Simulation summary

Nb8NiBeSi2 (P422)
functional: r2SCAN meta-GGA
shear modulus: 121 GPa
Young's modulus: 302 GPa

Ru6Mn5Sb5 (I-4)
functional: r2SCAN meta-GGA
shear modulus: 61 GPa
Young's modulus: 159 GPa

TcAgSr2O6 (P21/c)
functional: r2SCAN meta-GGA
shear modulus: 30 GPa
Young's modulus: 83 GPa

AlRu4Si3 (Im-3m)
functional: DFT (PBEsol)
shear modulus: 126 GPa
Young's modulus: 326 GPa

Hf3Ti5V (P-62m)
functional: r2SCAN meta-GGA
shear modulus: 55 GPa
Young's modulus: 140 GPa

Zr2Rb3I7 (C2/c)
functional: DFT (PBEsol)
shear modulus: 8 GPa
Young's modulus: 19 GPa

NaTaW2N4 (P63/mmc)
functional: r2SCAN meta-GGA
shear modulus: 161 GPa
Young's modulus: 397 GPa

LiGe10MoTe8Se4 (Cm)
functional: r²SCAN+rVV10
shear modulus: 25 GPa
Young's modulus: 62 GPa

Ga4Cu3Se8 (P-4)
functional: r²SCAN+rVV10
shear modulus: 25 GPa
Young's modulus: 66 GPa

PrZnAsO (P4/nmm)
functional: r2SCAN meta-GGA
shear modulus: 40 GPa
Young's modulus: 103 GPa

Mn4AgSe8 (F-43m)
functional: r2SCAN meta-GGA
shear modulus: 16 GPa
Young's modulus: 44 GPa

Zr4TiC5 (R-3m)
functional: DFT (PBEsol)
shear modulus: 170 GPa
Young's modulus: 412 GPa

Sc6GeSe5 (C2/m)
functional: r2SCAN meta-GGA
shear modulus: 51 GPa
Young's modulus: 126 GPa

Zr7N8 (Fmm2)
functional: DFT-LDA
shear modulus: 146 GPa
Young's modulus: 364 GPa

AuFe2 (I4/mmm)
functional: r2SCAN meta-GGA
shear modulus: 38 GPa
Young's modulus: 106 GPa

AlV15B16 (Pmm2)
functional: r2SCAN meta-GGA
shear modulus: 237 GPa
Young's modulus: 554 GPa